First-principles data

Q: What does HSE06, on the structure from r²SCAN+U give for Bi3 Fe2 Ga1 O9 (space group Cc)?
A: The electronic permittivity is 5.94.

Q: What does r2SCAN give for Al2 Ge1 N4 Zn1 (space group I-42m)?
A: The electronic permittivity is 4.86, the lowest optical vibration at Γ is 194 cm⁻¹, the highest vibration at Γ, with the longitudinal shift is 858 cm⁻¹ and the mean frequency of the polar vibrations is 548 cm⁻¹.

Q: What does r2SCAN give for Al4 Na8 Nb1 O20 Ta3 (space group P21/m)?
A: The electronic permittivity is 3.65, the lowest optical vibration at Γ is -18 cm⁻¹ and the highest vibration at Γ, with the longitudinal shift is 925 cm⁻¹.

Task: estimate the PBE0 result for Al2 B2 O7 Sr1 (space group R32).
Answer: electronic permittivity 2.31, lowest optical vibration at Γ 44 cm⁻¹ and highest vibration at Γ, with the longitudinal shift 1426 cm⁻¹

Q: What does HSE06, on the structure from r²SCAN+U+rVV10 give for Cu2(BF4)F3 (space group P-1)?
A: The electronic permittivity is 2.10.

Task: estimate the r2SCAN result for Ca1 In1 Na1 Pb1 Se4 (space group C2/c).
Answer: electronic permittivity 9.95, lowest optical vibration 21 cm⁻¹, highest vibration at Γ, with the longitudinal shift 232 cm⁻¹, mean Born charge of In 5.12 e and largest principal refractive index 3.20

Task: estimate the r2SCAN result for orthorhombic barium orthosilicate.
Answer: electronic permittivity 3.35, lowest optical vibration at Γ 48 cm⁻¹, highest vibration at Γ, with the longitudinal shift 979 cm⁻¹ and mean frequency of the polar vibrations 114 cm⁻¹

Q: What does r2SCAN give for Ba1 La4 O15 Ti4 (space group P-3)?
A: The electronic permittivity is 5.25, the lowest optical vibration at Γ is 40 cm⁻¹, the highest vibration at Γ, with the longitudinal shift is 794 cm⁻¹ and the mean frequency of the polar vibrations is 93 cm⁻¹.